First-principles data

[B3LYP-D4/C-PCM with 12 explicit outer waters] aqueous [VO2(H3PO4)(H2O)3]⁺, octahedral, singlet, ligand bound by 1 phosphoryl O, protonated at phosphoryl O ×3; ligand, in any protonation state: phosphate (remark: a species often fell apart among outer waters): mean length of the V–O bonds to the ligand's phosphoryl donors = 1.939 angstrom, d_avg(V=O) = 1.612 angstrom, mean V–O(water) bond distance = 2.304 angstrom, number of hydrogen bonds accepted from the solute by outer-shell water molecules = 7, number of hydrogen bonds accepted from outer-sphere water molecules = 5